Computed values

When an O atom (bonded to 1 Al at 1.81 Å and 3 Mo at 2.09 to 2.15 Å; 1.3 Å outside the electrode's outer plane) in a stack of Al₂O₃ (amorphous) between the (110) faces of two molybdenum electrodes is calculated with r²SCAN ΔSCF (remark: atoms' shifts narrowly missed their lab check; one small model of the interface; the stack has a lower, rebuilt form; the oxide's binding energies are probably too high), the O 1s core-level binding energy referenced to EF and calibrated against one experimental peak is 531.12 eV.
We ran transition-state theory on HSE06-D3(BJ)//r²SCAN+rVV10 on pyridine adsorbed on amorphous Si₃N₄ surface with 4.3 NH₂ nm⁻² and 4.3 NH nm⁻² (1.16 nm² of surface per supercell) (remark: not checked against measurements; one patch of a glass that a learned potential made; the slab has a lower form) and found that its Arrhenius E_des for intact molecular desorption at 250 °C is 0.60 eV, its log10 k_des (k_des in s⁻¹) for desorption of the intact molecule at 150 °C is 9.8, its log10 k_des (k_des in s⁻¹) for desorption of the intact molecule at 250 °C is 11.2, its log10 k_des (k_des in s⁻¹) for desorption of the intact molecule at 350 °C is 12.1 and its log10 k_des (k_des in s⁻¹) for desorption of the intact molecule at 450 °C is 12.8.
When gaseous ReO(NH2) (name: amidooxorhenium) is calculated with B2GP-PLYP-D3(BJ)//ωB97X-D3(BJ) (remark: the singlet is spin-contaminated, so the true gap is probably about twice this), the ΔE_elec(singlet − triplet) is 0.29 eV.
When Mg at the Cu position in CuAl (space group C2/m, no. 12) (the 4i Cu position whose shortest interatomic distance is 2.38 Å, to Al, lattice parameter β = 125°) is calculated with RPBE + defect scattering theory (remark: not checked against measurements), the average residual resistivity per at.% over crystal directions, dilute limit is 2.02 μΩ cm per at.%.
When BBB on Si-terminated NbSi₂(10-12) is calculated with rev-vdW-DF2 (remark: the surface itself rearranges), the q_ads (Bader) is -2.33 e, the Δφ on adsorption at 1.53 nm² per adsorbate is -0.10 eV and the top harmonic vibrational frequency of the adsorbed species is 856 1/cm.
When a S substitutional in diamond cubic Si (space group Fd-3m, no. 227) (q = +2, defect density 1×10²⁰ cm⁻³, without phonon-carrier scattering) is calculated with PBEsol (partly with r²SCAN force constants) + T-matrix and Boltzmann transport (remark: the same calculation in r2SCAN missed its lab check on dopants that give free carriers; from a small supercell, whose images affect the defect strongly), the phonon thermal conductivity degradation (T = 300 K) is 19 % and the excess thermal resistivity at 300 K is 1.8 m K/kW.
When interstitial B in C (space group Fd-3m) (charge +1, no free-carrier scattering, 1e20 defects/cm³) is calculated with HSE06 (partly with r²SCAN force constants) + T-matrix and Boltzmann transport (remark: the same calculation in r2SCAN missed its lab check on dopants that give free carriers; from a small supercell, whose images affect the defect strongly), the ⟨τph-def⁻¹⟩ at 4 THz (IFC perturbation only) is 5.2 ns⁻¹, the ⟨τph-def⁻¹⟩ at 6 THz (IFC perturbation only) is 51 ns⁻¹, the ⟨τph-def⁻¹⟩ at 8 THz (IFC perturbation only) is 280 ns⁻¹, the ⟨τph-def⁻¹⟩ at 12 THz (IFC perturbation only) is 240 ns⁻¹, the ⟨τph-def⁻¹⟩ at 16 THz (IFC perturbation only) is 140 ns⁻¹ and the ⟨τph-def⁻¹⟩ at 24 THz (IFC perturbation only) is 110 ns⁻¹.
When Zr-doped Sr₃Ti₂O₇ (Ruddlesden-Popper phase, 2 Ti replaced per 2 formula units) (lowest arrangement found, stress-free, space group P21/m, the ideal Ruddlesden-Popper cell's axes a ≤ b, single domain at 0 K and fixed strain) is calculated with r²SCAN+rVV10 with PBEsol's Born charges and ε∞ (remark: this method missed its lab check; functionals disagree on whether it's polar; its symmetry isn't settled), the large-signal εr (E ∥ b, ±1 MV/cm) is 55.7, the P(1 MV/cm) − P(0) along b is 4.84 μC cm⁻² and the energy storage density at 1 MV/cm along b is 2.39 J/cm³.
When a Zn atom (bonded to 4 O; 2.50 Å from the defect) at interstitial H (charge -1; as a hydroxyl; nearest metals Ga at 2.3 Å, In at 2.4 Å, In at 2.4 Å, Zn at 2.5 Å and Ga at 2.5 Å) in amorphous phase of In-Ga-Zn-O with 2:2:1 cation stoichiometry is calculated with DFT-r2SCAN (remark: not checked against measurements; a learned potential made the glass; it may ionize in a larger cell; metals trap two of the electrons, and in HSE06 such forms are almost never as stable as charge +1; without the cell's charged background, about 0.2 eV higher per unit of positive charge; with the core hole its sign may differ), the Zn 1s XPS binding energy shift (initial-state approximation) referenced to the mean of all Zn sites in the defect-free film is -0.14 eV and the initial-state Zn 1s core-level binding energy shift relative to the same atom in the defect-free structure is 0.06 eV.
We ran DFT-r2SCAN on vacancy-mediated migration of Ge in TaSi₂ (space group P6₂22, no. 180) (occupying the Si lattice site, associated with a missing Si atom) (remark: not checked against measurements) and found that its solute–vacancy binding energy (positive = attractive) is 0.18 eV.
We ran rev-vdW-DF2 on the reaction HCOOH* → CHOH* + O* on Rh(111) precovered with 6.0 Cl per nm² (1.01 nm² cell) and found that its d(O–C) at the transition state for the bond being cleaved is 2.07 Å, its TS imaginary mode frequency with a frozen slab (absolute value) is 289 1/cm, its net Bader charge of the adsorbate at the transition state is -0.44 e and its ΔE_ZPE‡ for the forward reaction is -0.06 eV.
When CH₄(ads) on bare cubic-phase TaN(100), distorted (not dissociated, surface concentration 0.65E14 cm-2) is calculated with r²SCAN+rVV10 (remark: the thin slab distorts; the surface is metastable, as it has a lower form), the shortest bond from adsorbate H to surface Ta is 2.58 Å and the largest-magnitude change in C-H bond length on adsorption (signed) is 0.007 Å.
We ran ωB97M-V//ωB97X-D3(BJ) on gas-phase fragmentation of the SiF₂Br₂⁻ anion to SiFBr₂⁻ and atomic fluorine (remark: not checked against measurements) and found that its ΔE_diss(0 K) is 4.43 eV.
We ran LC-ωPBE on Si dangling bond (Ge, O, Si back bonds) near the interface in HfO₂/SiO₂/Si₀.₅Ge₀.₅(001) strained to match Si (0.4 Å into the Si0.5Ge0.5 from interface 4, the lower (001) face of Si0.5Ge0.5 against SiO2, total charge 0, reaction: Si• + H2 → Si-H + H) (remark: one path at one site in one model; the released atom ends up bonded, not free; the same calculation in HSE06 missed its lab check) and found that its Ea (forward) is 0.98 eV.
We ran scalar-relativistic r²SCAN on an isolated pair of neutral Li and F atoms (lowest electronic state found, relative to the separate atoms) (remark: not checked against measurements) and found that its interaction energy ΔE_int at 1.2 Å is -3.711 eV.
We ran DFT-r2SCAN on SnO₂ (P42/mnm) heavily doped with Nb to 1.1×10²¹ cm⁻³ (4.17% substitution of Sn) (periodic dopants in charge state q = 0, undoped lattice parameters from r2SCAN, w/o SOC) (remark: not checked against measurements; dopant states pin the Fermi level, so the carrier count is an estimate) and found that its mean energy of the minority-spin Nb d level in the conduction band (above the valence band edge) is 4.25 eV, its bottom of the minority-spin Nb d level in the conduction band (above the valence band edge) is 3.90 eV, its top of the minority-spin Nb d level in the conduction band (above the valence band edge) is 4.53 eV, its occupation of the minority-spin Nb d state in the CB is 0.0 % and its share on Nb of the minority-spin Nb d level in the conduction band is 62 %.